r²SCAN predicts that an In atom (bonded to 5 O; 3.83 Å from the defect) at an O vacancy (charge +2; the missing O was bonded to 1 In and 3 Zn; nearest metals Zn at 1.8 Å, Zn at 2.0 Å, Zn at 2.2 Å, In at 2.4 Å and Ga at 3.5 Å) in amorphous In-Ga-Zn-O (In:Ga:Zn = 1:1:4) (remark: such values missed their lab check, which had only other elements; a learned potential made the glass) has a ¹¹⁵In quadrupole coupling C_Q (eQV_zz/h) of 265 MHz and a quadrupole asymmetry parameter η of 0.58.